Ni2Cu10AgAu11 in P4/mmm, #123, (0 0 1) surface, slab: large; learned potential, on a structure that it relaxed and DFT didn't; adsorption energy of OOH by a learned potential, on a structure that it relaxed and DFT didn't: 4.50 eV